At the AM05 level, the AuCuIn8(010) surface (C222, no. 21) (film thickness 18.3 Å) shows a calculated band gap Eg of 0.00 eV.

At the MACE-MPA-0 (machine-learned potential) level, the (110) surface of Fe4Ni3 (C2/m) (7.9 Å film) shows a surface energy per unit area of 2.30 J m⁻².

At the DFT-PBEsol level, Na2PtH4 (I4/mmm, no. 139) shows an enthalpy of formation of -0.38 eV atom⁻¹.

At the DFT-PBE level, MoO3 (P4/nmm, no. 129) shows a crystal density of 4.015 g/cm^3, a mean NN distance of 1.802 Å, a unit-cell parameter a of 5.273 Å and a mean interatomic distance between molybdenum and its 5 nearest neighbouring atoms of 1.863 Å. When MoO3 (rhombic, Pnma) is measured, the density is 4.7 g/cm³.

At the DFT-PBE level, a nanosheet of WSeTe (P63mc, no. 186) (N = 2 layers) shows a calculated band gap Eg of 0.84 eV.

At the r2SCAN+D4 level, neutral antisite Cd on the Se sublattice (CdSe) (next to 3 Cd and 1 Zn) in Cd3ZnSe2Te2 (P3m1, no. 156) (32-atom supercell, referenced to the pure elements) (remark: doubtful: it includes the strain energy of another functional's geometry) shows a ΔEf of 3.87 eV.

According to DFT-PBEsol, Fe substituting for Ni in CoNiCuAl3 (C2) (1 in 4) has a density of states N(E) averaged over approximately EF ± 0.4 eV of 0.467 states/eV per atom, a spin polarization ratio near the Fermi energy of -0.90 %, a M_tot per cell of 0.491 μ_B and a largest local spin magnetic moment μ_spin of 0.285 μ_B.

According to DFT-PBE, BaCu3Ga4 (P4/mmm, no. 123) has a density of states N(E) averaged over approximately EF ± 0.4 eV of 0.447 states/eV per atom.

At the DFT-PBE level, the HfGeO4(100) surface (Cmmm, no. 65) (film thickness 9.7 Å) (remark: doubtful: it includes the strain energy of another functional's geometry) shows a surface energy per unit area of 0.95 J m⁻².

At the r2SCAN+D3(BJ) level, a neutral Si-site vacancy (VSi) (site 2 of 2) in GeSi5N8 (I-4, no. 82) (28-atom supercell, referenced to the pure elements) (remark: doubtful: it includes the strain energy of another functional's geometry) shows a ΔEf of 10.39 eV.

At the PET-OMAD-S (machine-learned potential) level, AgAlTe2 (I-42d) shows a C44 of 22.30 GPa, a Poisson's ratio (Hill) of 0.346, a longitudinal acoustic velocity (polycrystalline average) of 3.582 km/s, a transverse sound velocity vt of the polycrystalline aggregate of 1.739 km/s and a Debye characteristic temperature from elastic data of 187.2 K.

According to PET-OMat-S+D3(BJ) (machine-learned potential), an I atom occupying a Br lattice site (IBr) in matlockite-type PbFBr (1 of 8 replaced) has a ΔE_sub of 0.56 eV.

At the rev-vdW-DF2 level, CdI2-type MgCl2 shows a shear modulus (VRH average) of 13.16 GPa, an aggregate Young's modulus Y (VRH) of 33.15 GPa, a C11 of 72.65 GPa, a C12 of 18.48 GPa, a C13 of 7.63 GPa and a C33 of 24.93 GPa.

According to r2SCAN+D3(BJ), a Rh atom occupying a Pt lattice site (RhPt) in TiPtSe2Te2 (P-3m1, no. 164) (1 of 4 replaced) has a density of states N(E) averaged over approximately EF ± 0.4 eV of 0.515 states/eV per atom, a spin polarization ratio near the Fermi energy of 21.24 %, a M_tot per cell of 0.662 μ_B and a largest local spin magnetic moment μ_spin of 0.205 μ_B.

At the DFT (LDA) level, a neutral Y-site vacancy (VY) in Y2AlSi2 (C2/m, no. 12) (biaxially strained by +1.5% in the (001) plane, supercell of 35 atoms, pure-element chemical potentials) (remark: doubtful: it includes the strain energy of another functional's geometry) shows a ΔEf of 4.35 eV.

At the RPBE level, a (110)-oriented slab of NiAl (around 10 angstroms thick, outermost aluminum swapped out for tin) shows a density of states N(E) averaged over approximately EF ± 0.2 eV of 0.596 states/eV per atom.

At the MEAM (force field) level, L10 NiPt shows a volume per atom of 13.0 A^3/atom.

According to DFT (LDA), the B2 CoAl(110) surface (Pm-3m, no. 221) (film thickness 6.0 Å) has a density of states N(E) averaged over approximately EF ± 0.2 eV of 0.926 states/eV per atom.

According to DFT-PBEsol, a Fe atom occupying a Ni lattice site (FeNi) (site 1 of 2) in Ni2HfTiO6 (R3, no. 146) (1 of 8 replaced) has a calculated largest spacing between adjacent energy levels near the Fermi level of 0.354 eV and a calculated electronic gap between occupied and empty levels of 0.106 eV.

According to DFT-PBEsol, a neutral O vacancy (site 1 of 3) in CsH2PO4 (P21/m) (32-atom cell, from the pure elements) has a ΔEf of 3.61 eV.

According to HSE06@PBE, the GaAlSb2(010) surface (Cm, no. 8) (film thickness 4.4 Å) has a calculated band gap Eg of 1.70 eV.

At the rev-vdW-DF2 level, MnBi2Se2Te2 (R3m, no. 160) shows a volume per atom of 28.7 A^3/atom.

At the MACE-MPA-0 (machine-learned potential) level, the CsCl-type CoSi(110) surface (Pm-3m, no. 221) (film thickness 9.7 Å) shows a surface energy per unit area of 1.13 J m⁻².

At the PBE+D3(BJ) level, a nanosheet of NbSSe (P-3m1, no. 164) (number of layers: 1) shows a density of states N(E) averaged over approximately EF ± 0.2 eV of 0.906 states/eV per atom.